DFT results

Calculations on Bi on Si's site next to Bi on Si's site in diamond cubic Si (space group Fd-3m) (charge 0, atom: Bi with 3 Si at 2.64 to 2.65 Å and 1 Bi at 3.19 Å, part of the defect) with r2SCAN ΔSCF (remark: such values missed their lab check, which had only other elements; one k-point can split like atoms by about 0.3 eV; the frozen core may make Bi's shifts too large) yield a Bi 4f XPS chemical shift vs. Bi on the Si site (q = +1) of -0.95 eV, an initial-state contribution to the Bi 4f core-level shift relative to substitutional Bi on the Si site in charge state +1 of -0.89 eV and a core-hole screening contribution to the Bi 4f binding-energy shift with respect to substitutional Bi_Si with charge +1 of -0.06 eV.